Simulation summary

compound & space group & case & theory & strain perpendicular to the (0001) plane [%] \\
\hline
trigonal Li$_{2}$MnF$_{6}$ & P-3m1 & +1% biaxial strain in the (0001) plane & PBEsol & -0.577 \\